Computed values

Compound, Space group, System, Method, Remark, Surface energy σ [J m-2]
CaPd2Sn(100) slab, "Pna2_1, orthorhombic", 3.7 Å film, DFT (LDA), doubtful: it includes the strain energy of another functional's geometry, 1.28
MgBeSe2(110) slab, "I-42d, tetragonal", 4.0 Å film, SevenNet-l3i5+D3(BJ) (machine-learned potential), -, 0.55
Au4Ag, C2/m, "(110) surface, 3.4 Å film", DFT-HSE06, doubtful: it includes the strain energy of another functional's geometry, 1.06
In3AlN4, R-3m, "(11-20) surface, 4.8 Å film", vdW-DF3-opt1, doubtful: it includes the strain energy of another functional's geometry, 1.94
PtIn4, P4/nbm, "(101) surface, 8.5 Å film", PET-OMat-S (machine-learned potential), -, 0.54
beta-USi2, P6/mmm, "(11-20) surface, 10.0 Å film", SevenNet-0 (machine-learned potential), -, 1.14
WMn2Ga(110) slab, "Fm-3m, cubic", 6.2 Å film, PET-OMat-S (machine-learned potential), -, 2.21
Ti3ZnN(10-10) slab, "P6_3/mmc, hexagonal", 19.6 Å film, DFT-PBEsol, -, 2.15
PdTe5(100) slab, "P2/m, monoclinic", 15.3 Å film, r2SCAN+SOC, doubtful: it includes the strain energy of another functional's geometry, 0.27
zirconium(II) bromide (ZrBr2), "R-3, rhombohedral", "(10-11)-oriented surface, 14.5 Å film", DFT-r2SCAN, -, -0.06
CaBi(110) slab, "P4/mmm, tetragonal", 13.1 Å film, DFT-r2SCAN, -, 0.46
Ti2Co2NiSi4, P-3m1, "(11-20) surface, 5.7 Å film", HISS, doubtful: it includes the strain energy of another functional's geometry, 2.00
Ni5Ga2Si, I4/mmm, "(100) surface, 5.4 Å film", SevenNet-0 (machine-learned potential), -, 1.36
Mg3Ga(0001) slab, "R-3m, rhombohedral", 9.9 Å film, DFT-HSE06, doubtful: it includes the strain energy of another functional's geometry, 0.58
Sr3Cd2P4(010) slab, "C2/m, monoclinic", 6.4 Å film, DFT (LDA), doubtful: it includes the strain energy of another functional's geometry, 1.02
Rb2SrSn2Se4, C2/m, "(010) surface, 4.2 Å film", DFT-PBEsol, -, 0.28